Calculated properties

Q: What does rev-vdW-DF2 give for the dissociation of adsorbed C6H6 into adsorbed cyclo[CCHCHCHCHCH] and adsorbed H on Ru(10-11) (remark: not checked against measurements)?
A: The reaction energy (each species adsorbed separately) is -0.06 eV.

Task: estimate the r²SCAN on r²SCAN+rVV10 geometries result for a C atom (in C5HF6O2; bonded to H and 2 C) of reacted hexafluoroacetylacetone (enol) (split into C5HF6O2 (on Hf) and H (on O)) on hydroxylated m-HfO2(-111) with terminal and bridging OH coverages of 2.3 and 2.3 nm⁻² (areal coverage of 0.76 per square nanometer) (remark: other products may be lower).
Answer: Bader charge of C (ground state) 0.05 e, Bader charge of C (with the core hole, counting its charge) -1.21 e and adsorbate's gain of Bader electrons with the core hole (which overstates the charge transfer) 0.15

Task: estimate the a mean-field microkinetic model on optB88-vdW//rev-vdW-DF2 (worse than guessing on published processes) result for thermal ALD of RhSi on Si-terminated MnP-type RhSi(011) (b < a < c) using [RhCl(PF3)2]2 followed by SiH2Cl2 (doses: 10 Pa for 2 s then 100 Pa for 10 s, with 5 s purges) (remark: this model missed its lab check; growth from the precursor alone may be false; some by-products' volatility is assumed; saturation is unsure, as dense layers rebuild the surface; no growth of RhSi; that may be false, as this functional puts deposition too far uphill).
Answer: net Rh growth per cycle (100 °C) 0.00 atoms/nm², net Si growth per cycle (100 °C) 0.00 atoms/nm², net Rh growth per cycle (200 °C) 0.14 atoms/nm² and net Si growth per cycle (200 °C) 0.14 atoms/nm²

Q: What does rev-vdW-DF2 give for SiH3 on Br-precovered Mo(110) (3.6 Br/nm²) (surface cell area 1.12 nm²) (remark: an adsorbed state may be short-lived)?
A: The net Bader charge on the adsorbate is -0.57 e, the work function change on adsorption is 0.02 eV and the highest harmonic wavenumber of the adsorbate is 2149 cm-1.

Q: What does scalar-relativistic r²SCAN give for an isolated pair of neutral Fe and Cu atoms (lowest electronic state found, positive if the Cu end is positive)?
A: The dipole moment (0.25 Å apart) is -0.94 D, the dipole moment (0.3 Å apart) is -2.85 D, the dipole moment (0.35 Å apart) is -1.98 D, the dipole moment (0.4 Å apart) is -0.66 D, the dipole moment (0.45 Å apart) is -1.77 D and the dipole moment (0.5 Å apart) is -1.40 D.

Q: What does CCSD(T)//ωB97X-D3(BJ) give for the gas-phase ion-pair formation e⁻ + TaCl → Ta⁺ + Cl⁻ + e⁻ (remark: not checked against measurements; includes a large, rough spin-orbit shift; a ground state's spin is unsure; an atom's spin-orbit lowering may be too small)?
A: The thermochemical threshold energy at 0 K is 8.40 eV.

Q: What does r²SCAN+rVV10 give for SiH2Cl2(ads) on bare β-phase Si3N4(0001) (undissociated, 0.67 molecules/nm²) (remark: partly dissociated, with a bond stretched by over 18%; the surface is metastable, as it has a lower form; at best metastable, as a reacted form is lower in r2SCAN+rVV10)?
A: The net Bader charge on the adsorbate is 0.02 e and the vacuum level shift on adsorption is -0.36 eV.

Task: estimate the r²SCAN+rVV10 result for HfO2:(In,Nb) in the polar Pca2₁ phase, on 3.12% and 3.12% of cation sites respectively (no applied stress, one quasirandom Hf30InNbO64 supercell, single-domain homogeneous reversal by way of the T phase (P4_2/nmc)).
Answer: volume per cation site (at the transition state) 33.24 Å³ and computed band gap (at the transition state) 3.8 eV